First-principles data

1. hydroxylated m-HfO2(001) at a bridging OH coverage of 7.6 nm⁻², N atom (in C8H25N4Sn; bonded to 2 C and Sn, and to Hf of the surface) of reacted Sn(NMe2)4 (turned into C8H25N4Sn (with H from the slab, on Hf and O)), surface coverage 0.95 nm⁻²: HSE06 ΔSCF on r2SCAN+rVV10 geometries (remark: its lab check passed, but had no case like this; other products may be lower) EB(N 1s) (adsorbate-free surface E_vac = 0, calibrated to one experimental line) 403.39 eV